DFT results

TiC/AlN/GaN heterostructure under −2.4% strain with a 14-monolayer barrier and In in plane 3 of the channel by PBEsol (remark: planes in order from the GaN) => two-dimensional carrier density n_2D 19.1 10¹²/cm², avg. barrier height 2.34 eV, buckling of the flattest nitride plane 0.60 Å, depth of the 2DEG in the channel 5.76 Å, subband spacing 1.18 eV
NbN/AlN/GaN heterostructure under +0% strain with a 14-monolayer barrier and In in plane 2 of the channel by LDA (remark: planes in order from the GaN) => two-dimensional carrier density n_2D 43.4 10¹²/cm², avg. barrier height 1.71 eV, buckling of the flattest nitride plane 0.53 Å, depth of the 2DEG in the channel 3.33 Å, subband spacing 0.889 eV
NbC/AlN/GaN heterostructure under −2% strain with a 14-monolayer barrier and In in plane 7 of the channel by PBE (remark: planes in order from the GaN) => two-dimensional carrier density n_2D 23.0 10¹²/cm², avg. barrier height 1.98 eV, buckling of the flattest nitride plane 0.60 Å, depth of the 2DEG in the channel 14.5 Å, subband spacing 0.599 eV
Hf/AlN (14 ML)/GaN at −2.1% strain with In in channel plane 2 by LDA (remark: planes in order from the GaN) => two-dimensional carrier density n_2D 43.3 10¹²/cm², buckling of the flattest nitride plane 0.57 Å, depth of the 2DEG in the channel 3.39 Å, subband spacing 1.12 eV
TiN on nitride planes Al·Al·Al·Al·Al·Al·Al·Al·Al on GaN at +0% strain, In in channel plane 6 by LDA (remark: planes in order from the GaN) => two-dimensional carrier density n_2D 17.7 10¹²/cm², buckling of the flattest nitride plane 0.55 Å, depth of the 2DEG in the channel 11.5 Å, subband spacing 0.698 eV